Q: What does r²SCAN give for cleavage through a sheet of interstitial Cu in the (111) plane of Si (Fd-3m) (1.95 Cu per nm² or 1 per 4 primitive cells of the plane, neutral cell, cut between atomic planes 2.36 Å apart, with Cu on the relaxed surface after cleaving) (remark: may depend on the slab's thickness; may be a surface state)?
A: The ionization energy from the highest occupied level of the Cu-containing surface is 4.90 eV.